{"compound": "rhombohedral CaMgAu2", "space_group": "R-3m", "method": "PBEsol", "volume [Å³/atom]": 21.2}
{"compound": "trigonal CdHgSeTe", "space_group": "P3m1", "system": "neutral Te on the Cd site (Te(Cd)) (next to 4 Se), supercell size: 32 atoms", "method": "r2SCAN0", "computed widest gap near the Fermi level [eV]": 0.876, "computed gap between filled and empty levels [eV]": 0.876, "net spin moment of the cell [μB]": 0.000, "largest spin moment on one atom [μB]": 0.000}
{"compound": "tetragonal BeZnSn2As4", "space_group": "I-4", "system": "(100) surface plane, 11.4 Å slab", "method": "HISS+SOC", "electron affinity [eV]": 3.81}
{"compound": "orthorhombic WSSe", "space_group": "Pnnm", "system": "sheet, thickness of 3 layers", "method": "LDA", "electron affinity [eV]": 4.10}